Computed values

formula	symmetry	case	theory	remark	lattice thermal conductivity at 300 K with a boundary scattering length of 20 nm [W/mK]	lattice thermal conductivity at 300 K with a boundary scattering length of 100 nm [W/mK]	lattice thermal conductivity at 300 K with a boundary scattering length of 1000 nm [W/mK]
3C-carborundum	F-43m	Be_Si center, q = -1, S = 1/2, n_def = 1 × 10²⁰ cm⁻³, no scattering by free electrons or holes	HSE06 (partly with r²SCAN force constants) + T-matrix and Boltzmann transport	the same calculation in r2SCAN missed its lab check on dopants that give free carriers; the defect's scattering is probably a little low; leaves out scattering by the defect's spin or reorientation; may not be converged in the phonon mesh; from a small supercell, whose images affect the defect strongly	32.3	77.1	150